WV4Zr (space group F-43m, no. 216), neutral missing W atom, 24 atoms/cell
functional: DFT (PBEsol)
density of states within about 0.4 eV of the Fermi energy: 1.294 states/eV per atom

GaMn2Cr (space group Fm-3m, no. 225)
functional: HLE17
remark: doubtful
density of states within about 0.4 eV of the Fermi energy: 0.891 states/eV per atom
spin polarization P close to the Fermi level: -47.67 %
maximum local spin moment: 3.394 μB

L12 CuAu3, Pt dopant on an Au site, 1 in every 24 substituted
functional: r²SCAN+rVV10
density of states within about 0.4 eV of the Fermi energy: 0.265 states/eV per atom

FeNiSnO4 (space group Imma), neutral Fe vacancy, 28-atom cell
functional: optPBE-vdW
density of states within about 0.4 eV of the Fermi energy: 0.297 states/eV per atom
spin polarization P close to the Fermi level: -86.41 %
net spin magnetization integrated over the cell: 5.999 μB
maximum local spin moment: 3.651 μB

NiFeHfSi2 (space group I-4m2, no. 119)
functional: DFT (PBEsol)
density of states within about 0.4 eV of the Fermi energy: 0.605 states/eV per atom

InPd (space group Pm-3m, no. 221), Fe dopant on a Pd site, 1 in every 16 substituted
functional: DFT (r2SCAN)
density of states within about 0.4 eV of the Fermi energy: 0.332 states/eV per atom
spin polarization P close to the Fermi level: -4.57 %
maximum local spin moment: 2.622 μB

D019 InTi3
functional: HISS
density of states within about 0.4 eV of the Fermi energy: 0.667 states/eV per atom

AuRhNb6 (space group Pm-3, no. 200), Pt dopant on an Au site, 1 in every 4 substituted
functional: r²SCAN+SOC
density of states within about 0.4 eV of the Fermi energy: 0.971 states/eV per atom

GaCu3Sc2 (space group R-3m, no. 166), Cd dopant on a Ga site, 1 in every 4 substituted
functional: DFT (PBEsol)
density of states within about 0.4 eV of the Fermi energy: 0.856 states/eV per atom

Al8Mo2W (space group C2/m, no. 12), Ga dopant on an Al site (next to 8 Al, 3 Mo and 1 W), 1 in every 24 substituted
functional: HSE12s
density of states within about 0.4 eV of the Fermi energy: 0.110 states/eV per atom

PtGe2 (space group P21/c, no. 14)
functional: DFT (r2SCAN)
density of states within about 0.4 eV of the Fermi energy: 0.393 states/eV per atom

Sr5Al5Sn (space group P-6m2), Hg substituting for Al (3-fold site), 1 in 20
functional: optB88-vdW
density of states within about 0.4 eV of the Fermi energy: 0.419 states/eV per atom

Ru5Ni (space group R32)
functional: hybrid DFT (HSE06)
density of states within about 0.4 eV of the Fermi energy: 0.710 states/eV per atom

Al3Pt4La2Si (space group P-4m2, no. 115)
functional: r²SCAN+rVV10
density of states within about 0.4 eV of the Fermi energy: 0.558 states/eV per atom

Ti2Ni2Ga (space group P4/mbm)
functional: DFT-LDA
density of states within about 0.4 eV of the Fermi energy: 0.670 states/eV per atom

Ag2RuV (space group P4/nmm, no. 129), neutral antisite Ru on the Ag sublattice (next to 8 Ag and 4 Ru), 32 atoms/cell
functional: MS-B86bl
density of states within about 0.4 eV of the Fermi energy: 0.580 states/eV per atom